First-principles data

PBE predicts that Cd2ZnSSe2 (space group I-4m2) has a lattice constant a of 4.195 Å, a lattice constant c of 17.97 Å, a density of 5.045 g/cm³ and a mean distance to the nearest neighbour of 2.536 Å.
PBEsol predicts that zinc germanium nitride (space group R3m) (at 7.5 gigapascals) has a lattice constant a of 3.139 Å, a lattice constant c of 15.54 Å, a density of 6.236 g/cm³, a mean distance to the nearest neighbour of 1.852 Å, a longest distance from N to its first shell of neighbours of 2.035 Å and a change in volume of -4.075 %.
PBEsol predicts that potassium orthostannate (space group P-1) ((001)-plane biaxial strain: -0.5%) has a lattice constant a of 6.455 Å, a lattice constant b of 6.457 Å, a lattice constant c of 9.800 Å, a density of 3.155 g/cm³, a mean distance to the nearest neighbour of 2.281 Å and a shortest distance from Sn to its first shell of neighbours of 1.970 Å. Measurements on unstrained K4SnO4 (P-1) find a density of 3.12 g/cm³.
PBE gives Sr2Cl2BrI (space group R3m) ((0001)-plane biaxial strain: +2.4%) a lattice constant a of 4.942 Å, a lattice constant c of 30.50 Å, a density of 3.497 g/cm³, a mean distance to the nearest neighbour of 3.088 Å, a shortest distance from Cl to its first shell of neighbours of 2.978 Å and a longest distance from Cl to its first shell of neighbours of 2.981 Å.
PBE predicts that SnWO5 (space group Pmn21) (+2.4% [001] uniaxial strain) has a lattice constant a of 3.785 Å, a lattice constant b of 3.876 Å, a lattice constant c of 13.99 Å, a density of 6.190 g/cm³, a mean distance to the nearest neighbour of 1.903 Å and a shortest distance from W to its first shell of neighbours of 1.793 Å.
r2SCAN gives Zr3NbMo2N6 (space group Cm) a lattice constant a of 15.55 Å, a lattice constant b of 3.106 Å, a lattice constant c of 5.713 Å, a density of 7.737 g/cm³, a mean distance to the nearest neighbour of 2.200 Å and a β of the conventional cell of 90.43 °.
r²SCAN+D3(BJ) gives WMo3S4Se4 (space group P3m1) ((0001)-plane biaxial strain: -2%) a lattice constant a of 3.170 Å, a lattice constant c of 25.56 Å, a density of 6.838 g/cm³, a mean distance to the nearest neighbour of 2.443 Å, a shortest distance from Mo to its first shell of neighbours of 2.392 Å and a longest distance from Mo to its first shell of neighbours of 2.509 Å.
rev-vdW-DF2 gives AlB2P3 (space group Cmcm) a lattice constant a of 3.381 Å, a lattice constant b of 18.41 Å, a lattice constant c of 6.705 Å, a density of 2.253 g/cm³ and a mean distance to the nearest neighbour of 1.932 Å.